Computed values

The reaction O-H* + HfCp(NMe2)3 → O-Hf(C5H5)(NMe2)2* + HNMe2 (HfCp(NMe2)3 = (cyclopentadienyl)tris(dimethylamido)hafnium) on Si(100)-(2×1), with one OH and one H on each dimer, and every OH on the same side of the row (1.18 nm² cell, gas at 10 Pa) was studied in transition-state theory on r2SCAN+rVV10 (remark: this method missed its lab check on sticking probabilities), where its log10(r_net / s⁻¹) per site at 150 °C, competing reactions neglected equals 4.1, its log10(r_net / s⁻¹) per site at 250 °C, competing reactions neglected equals 4.1, its log10(r_net / s⁻¹) per site at 350 °C, competing reactions neglected equals 3.9 and its log10(r_net / s⁻¹) per site at 450 °C, competing reactions neglected equals 3.4.